DFT results

We ran rSCAN on NbTi₃Si₂Ge₂ in Pmmm and found that its N(E) within ~0.2 eV of EF is 0.543 states/eV per atom.
We ran PBE on B2 CoGa (on the lattice of CoAl) and found that its N(E) within ~0.2 eV of EF is 0.597 states/eV per atom, its mean magnitude of the group velocity on the Fermi surface is 2.609 10⁵ m/s, its max. atomic spin moment ms is 0.000 Bohr magnetons, its unscreened plasma energy averaged over polarisation directions is 4.196 eV and its ρ × λ (directional average) is 13.98 10⁻¹⁶ Ω m².
When PbZnSeTe in Fmmm is calculated with revPBE, the N(E) within ~0.2 eV of EF is 0.392 states/eV per atom.
We ran PBE on NiIn₄ in I4/mmm and found that its N(E) within ~0.2 eV of EF is 0.481 states/eV per atom.
When PtCuSn2 in P-3m1 (+2% biaxial strain in the (0001) plane) is calculated with PBEsol, the N(E) within ~0.2 eV of EF is 0.404 states/eV per atom, the mean magnitude of the group velocity on the Fermi surface is 8.703 10⁵ m/s, the strain-induced change in total energy is 8.076 meV/atom and the mean in-plane stress σ∥ (positive = tensile) is 3.276 GPa.
We ran PBEsol on TaWMo₂C₄ in P3m1 (on the lattice of TaWMo2N4) and found that its N(E) within ~0.2 eV of EF is 0.365 states/eV per atom.
We ran LDA+U on LuSr2VO6 in P4/mmm and found that its N(E) within ~0.2 eV of EF is 0.167 states/eV per atom.
When TaNbC2 in P-6m2 is calculated with LDA (VWN), the N(E) within ~0.2 eV of EF is 0.838 states/eV per atom and the mean magnitude of the group velocity on the Fermi surface is 3.312 10⁵ m/s.
When Cu₃PS₄ in Pm (+1.6% biaxial strain in the (001) plane, other dimensions held) is calculated with LDA, the N(E) within ~0.2 eV of EF is 0.380 states/eV per atom, the strain-induced change in total energy is 6.153 meV/atom and the mean in-plane stress σ∥ (positive = tensile) is 3.535 GPa.
We ran rVV10 on AuCu2Ti in F-43m and found that its N(E) within ~0.2 eV of EF is 0.882 states/eV per atom and its mean magnitude of the group velocity on the Fermi surface is 3.085 10⁵ m/s.
When ordered Sn₀.₇₅Ge₀.₂₅ in C2/m (-1.5% uniaxial strain along [100]) is calculated with PBEsol, the N(E) within ~0.2 eV of EF is 0.445 states/eV per atom, the strain-induced change in total energy is 1.465 meV/atom and the uniaxial normal stress (compression negative) is -1.127 GPa.
Experiment gives Ir (Fm-3m) a shear modulus of 214 GPa, a Young's modulus of 517 GPa (polycrystal, annealed), a C11 of 580 GPa (single crystal, 300 K) and a C12 of 242 GPa (fcc, 298 K). When Ir is calculated with PBE, the N(E) within ~0.2 eV of EF is 0.973 states/eV per atom, the mean magnitude of the group velocity on the Fermi surface is 7.545 10⁵ m/s, the polycrystalline shear modulus in the Voigt-Reuss-Hill approximation is 222.2 GPa, the E_VRH is 549.8 GPa, the second-order elastic constant C11 is 586.0 GPa and the second-order elastic constant C12 is 229.7 GPa.